At the r2SCAN level, the (100) surface of GdTa3O9 (space group Pnma) shows an E_surf of 1.32 J m⁻².

At the r2SCAN level, a cubic Cs16SeF15(100) slab (space group Fm-3m) (remark: perhaps lowered by a distortion) shows an E_surf of 0.17 J m⁻².

At the r2SCAN+D4 level, a rhombohedral Sb4TeS2(10-14) slab (space group R-3m) (remark: perhaps lowered by a distortion) shows an E_surf of 0.37 J m⁻².

At the PBEsol level, a cubic ZrCu4Ag(100) slab (space group F-43m) shows an E_surf of 1.87 J m⁻².

At the r2SCAN level, an orthorhombic ZrBi2(010) slab (space group Pnnm) shows an E_surf of 0.76 J m⁻².

At the r2SCAN level, the (21-31) surface of Sc3MoO6 (space group R-3) shows an E_surf of 1.42 J m⁻².

At the r2SCAN+rVV10 level, the (101) surface of LiAgIn2Te4 (space group I-4) shows an E_surf of 0.42 J m⁻².

At the r2SCAN level, a monoclinic Ca7Cu16MoS16(20-1) slab (space group C2/m) shows an E_surf of 0.36 J m⁻².